DFT-r2SCAN gives the zirconium tin telluride ZrSnTe3 (Fddd, no. 70) (temperature: 300) a lattice thermal conductivity in its best direction at 300 K by the Boltzmann equation in r2SCAN of 1.47 W/(m K), a mean lattice thermal conductivity with one isotope of each element at 300 K by the Boltzmann equation in r2SCAN of 1.04 W/(m K), a share of the heat-carrying phonons' scattering that is by four-phonon collisions at 300 K by the Boltzmann equation in r2SCAN of 10.0 %, a free path beyond which half of the heat is carried at 300 K by the Boltzmann equation in r2SCAN of 33.6 nm, a lattice thermal conductivity along a at 300 K by the Boltzmann equation in r2SCAN of 0.71 W/(m K) and a lattice thermal conductivity along b at 300 K by the Boltzmann equation in r2SCAN of 1.47 W/(m K).